Computed values

We ran DFT-PBEsol on Sc2Ru (Fd-3m) and found that its magnetic moment is 0.00 μB per atom.

When the BeZnTe2 (110) surface (I-42d, no. 122) is calculated with r2SCAN+rVV10, the surface energy is 0.50 J/m².

When the (001) surface of Ta2Cr2C3 (C2/m) is calculated with DFT-r2SCAN, the work function is 4.04 eV.

We ran DFT-r2SCAN on the Zn(i) defect in CuGe12Si16P3 (P1, no. 1) and found that its voltage for one added Zn atom is -0.41 V, its volume that one added Zn atom takes up is 19.7 Å³ and its change of the cell's net moment with one Zn atom added is 0.00 μB.

When Ba5Ge2N6 (C2/c, no. 15) is calculated with DD-r2SCANH with spin-orbit coupling, the theoretical band gap is 2.64 eV.

When the Ni5B2 (310) surface (C2/c, no. 15) (without spin polarization) is calculated with DFT-r2SCAN, the work function is 5.09 eV.

We ran G0W0 with spin-orbit coupling on BaHfS3 (Pnma) and found that its theoretical band gap is 2.31 eV.

We ran DFT-r2SCAN on the FeNbP (101) surface (Pnma, no. 62) (without spin polarization) and found that its surface energy is 2.63 J/m².

We ran r2SCAN+rVV10 on NaZr2Cl6F2 (Immm) and found that its bulk modulus is 25 GPa.

When BiF3 (P321) (no spin) is calculated with r2SCAN0, the theoretical band gap is 7.89 eV.

When BaAs2S4 (P21/c) is calculated with DFT-HSE06, the theoretical band gap is 2.17 eV.

When PtSr2Ge (Cmcm, no. 63) is calculated with r2SCAN+rVV10, the bulk modulus is 58 GPa.